Pt3Fe2Ni5 [P4/mmm] | PBE | net magnetic moment μ: 0.94 μB/atom
Lu2Ni12P7 [P-6], +4.5% biaxial strain in the (0001) plane, other dimensions held | PBEsol | mean nearest-neighbor separation: 2.338 Å | d_min(Lu–first shell): 2.889 Å | maximum distance from Lu to its first-shell neighbors: 3.323 Å
KAuO2 [Cmcm], -2% uniaxial strain along [001] | PBE | uniaxial stress σ (positive in tension): -3.103 GPa
MgZr2N3Cl [P4/mmm] | PBEsol | crystallographic density Dx: 4.982 g/cc | mean nearest-neighbor separation: 2.213 Å | cell length a: 3.165 Å | cell parameter along the c axis: 9.459 Å | average distance from the Cl site to its 6 nearest neighbors: 2.967 Å